Task: estimate the r²SCAN result for Ga on Ge's site next to a vacancy of Ge in diamond-cubic Ge (Fd-3m) (at the measured lattice, charge -1, atom: Ge with 3 Ge at 2.51 Å, 2.0 Å from the defect) (remark: the ground state's spin is unsure).
Answer: ground-state Bader charge of Ge 0.00 e and Δq_Bader(Ge) relative to the pristine bulk 0.00 e

Task: estimate the r²SCAN on r²SCAN+rVV10 geometries result for a surface Ge atom (bonded to 3 Si, and to C of the adsorbate; 2.0 Å below the adsorbate-free surface's top heavy atom) beside reacted AlMe2(OiPr) (split into C4H10AlClO (with Cl from the slab, with no bond to the surface) and CH3 (on Ge)) on Si0.5Ge0.5(100)-2×1 with 1 ML of Cl (one on every dimer atom) (coverage 0.82 × 10¹⁴ cm⁻²) (remark: one random arrangement of the alloy; other products may be lower).
Answer: Bader charge on Ge in the ground state 0.18 e and Q_Bader of Ge (final state, incl. core-hole charge) -0.48 e

Q: What does r²SCAN on r²SCAN+rVV10 geometries give for a Ge atom (bonded to 4 Mo of the surface) of reacted GeCl4 (split into Ge (on Mo) and 4 × Cl (on Mo)) on bare Mo(110) (coverage 0.89 per nm²) (remark: other products may be lower)?
A: The Bader charge on Ge in the ground state is -0.29 e, the Q_Bader of Ge (final state, incl. core-hole charge) is -0.55 e and the ΔN_Bader of the adsorbate (core-hole state minus ground state, overestimates charge transfer) is 1.25.

Task: estimate the r²SCAN result for one extra Ge atom in NbN (P-6m2, hexagonal) (in a N site, the original N pushed off it).
Answer: Bader charge on Ge -0.38 e, μ(Ge) 0 Bohr magnetons, defect relaxation volume 23.0 Å³, nearest Ge–N separation 1.87 Å and nearest Ge–Nb separation 2.40 Å

Q: What does r²SCAN give for germanium diffusing interstitially in TiSi (Pnma, orthorhombic) (setting with b shortest and a longest)?
A: The Q_B(Ge, TS) from Bader charge analysis is -1.06 e, the μ(Ge) at the transition state is 0 Bohr magnetons, the relaxation volume at the saddle point is 25.9 Å³, the shortest Ge-Ti interatomic distance at the saddle point is 2.23 Å and the shortest Ge-Si interatomic distance at the saddle point is 2.28 Å.

Task: estimate the r²SCAN result for Ge substituting for Ta in amorphous Ni50Ta50 (arithmetic mean over sites) (remark: a learned potential made the glass).
Answer: Bader charge of Ge -0.62 e, QTAIM atomic volume of Ge 16.5 Å³, Ge magmom 0 Bohr magnetons and distance from Ge to its nearest neighbor 2.35 Å

Task: estimate the r²SCAN result for interstitial Ge in Mo2C (Pbcn).
Answer: Bader charge on Ge -0.25 e, μ(Ge) 0 Bohr magnetons, defect relaxation volume 16.2 Å³, nearest Ge–Mo separation 2.36 Å and nearest Ge–C separation 2.37 Å

Task: estimate the r²SCAN result for Ge migration by the vacancy mechanism in Nb4N3 (I4/mmm) (on Nb's site, paired with a vacancy of Nb).
Answer: Q_B(Ge, TS) from Bader charge analysis -0.58 e, μ(Ge) at the transition state 0 Bohr magnetons, relaxation volume at the saddle point 5.3 Å³, shortest Ge-Nb interatomic distance at the saddle point 2.48 Å and shortest Ge-N interatomic distance at the saddle point 2.67 Å

Q: What does r²SCAN give for the nitrogen–germanium complex (N_O–Ge_Y) in cubic Y2O3 (Ia-3, cubic) (charge -2, on the Y site with 6 O at 2.28 Å, atom: Ge with 1 N at 1.86 Å and 2 O at 2.23 to 2.40 Å, part of the defect)?
A: The ground-state Bader charge of Ge is 1.12 e.